Lu2Rh15In2 intermetallic in R-3m was studied in DFT (r2SCAN), where its ΔH_f equals -0.22 eV/atom. Within r2SCAN+U, Na3Fe3TiO8 in P2/m is found to have a maximum local magnetic moment of 4.01 Bohr magnetons, a magnetization of 0.00 T and a ferromagnetic stabilization energy relative to the lowest competing magnetic order of -5 meV per magnetic atom. Within DFT (PBE), the cesium sodium gallium arsenide Cs2NaGaAs2 in Ibam is found to have a mass density of 4.26 g/cm^3, a decomposition energy (negative if stable) of -37 meV atom⁻¹ and an energy of cohesion of 2.35 eV/atom. Within r2SCAN+rVV10, RbBaGaThTe5 in Cmc21 is found to have a net spin moment of 0.00 μ_B/atom. Li4BrCl3 in Pm-3m was studied in DFT (r2SCAN), where its shear modulus G equals 22.1 GPa and its Young modulus equals 54 GPa. Within DFT (r2SCAN), K9V2P4F5 in Cm is found to have a ΔH_f of -1.74 eV/atom. Within DFT (r2SCAN), the zirconium titanium boride ZrTiB4 in Pbam is found to have an atomic volume of 9.8 A^3/atom. SrLaNiRuO4 in I-4m2 was studied in r2SCAN+U, where its mass density equals 6.82 g/cm^3, its decomposition energy (negative if stable) equals 227 meV atom⁻¹ and its electronic DOS g(E_F) equals 0.06 per eV per atom. the gadolinium iron fluoride GdFeF6 in R-3 was studied in r2SCAN+U, where its atomic volume equals 15.9 A^3/atom. YLF in Cmcm was studied in DFT (PBE), where its net spin moment equals 0.00 μ_B/atom. Within r2SCANh, TaNbO2N2 in P-1 is found to have a net spin moment of 0.00 μ_B/atom. Within r2SCAN+rVV10, BaMnOS in Cmcm is found to have a maximum local magnetic moment of 3.66 Bohr magnetons, a magnetization of 0.00 T and a ferromagnetic stabilization energy relative to the lowest competing magnetic order of -189.7 meV per magnetic atom.